At the RPBE level, a neutral Si-site vacancy in stishovite (SiO2) (P4_2/mnm) (24-site supercell) (remark: doubtful: the moment doesn't fit the electron count, so bands are partly filled on this k-mesh) shows a net spin moment of the cell of 3.247 μB and a largest spin moment on one atom of 0.335 μB.

At the LDA+U level, N substituting for O (site 3 of 3) in CrO3 (Ama2) (1 in 24) shows a net spin moment of the cell of 1 μB and a largest spin moment on one atom of 0.631 μB.

At the rVV10 level, a neutral Mo vacancy in WMoS4 (P-6m2) (24-atom cell) (remark: doubtful: the moment doesn't fit the electron count, so bands are partly filled on this k-mesh) shows a net spin moment of the cell of 1.809 μB and a largest spin moment on one atom of 0.261 μB.

At the DFT (PBEsol) level, a neutral N interstitial in InGa5Sc2N8 (P-42m) (32-atom cell) shows a net spin moment of the cell of 1 μB and a largest spin moment on one atom of 0.189 μB.

At the r2SCAN meta-GGA level, N replacing O (4-fold site) in YNbO4 (P2/c) (12.5% N doping) shows a net spin moment of the cell of 1 μB and a largest spin moment on one atom of 0.525 μB.

At the r2SCAN+D3(BJ) level, a neutral Bi-site vacancy (site 2 of 5) in Bi5SbTe6 (P3m1) (36-site supercell) (remark: doubtful: the moment doesn't fit the electron count, so bands are partly filled on this k-mesh) shows a net spin moment of the cell of 0.850 μB and a largest spin moment on one atom of 0.102 μB.

At the DFT (PBEsol) level, Ga substituting for Sn in SnMgO2 (P21/m) (1 in 8) shows a net spin moment of the cell of 1 μB and a largest spin moment on one atom of 0.081 μB.

According to PBE+D3, Br replacing Se (site 1 of 2) in Na2Ga2Se3 (C2/m) (sublattice concentration 1/12) (remark: doubtful: the moment doesn't fit the electron count, so bands are partly filled on this k-mesh) has a net spin moment of the cell of 0.752 μB and a largest spin moment on one atom of 0.145 μB.